Calculated properties

* BeGaAlSe4 (space group I-4), +1.6% biaxial strain in the (001) plane: DFT (PBEsol) computed smallest direct gap 1.651 eV